Calculated properties

According to HSE06 hybrid DFT, a (01-1) slab of In4Sn3O12 (space group No. 1) (terminated by 2 O, with O, O and O beneath, from the bulk band edges) has a conduction band minimum below the vacuum level of 5.3 eV.

According to r²SCAN+U, a (001) slab of cebaite-(Ce) (Ba3Ce2(CO3)5F2) (F-terminated, with Ba beneath, from the bulk band edges) has a conduction band minimum below the vacuum level of 1.3 eV.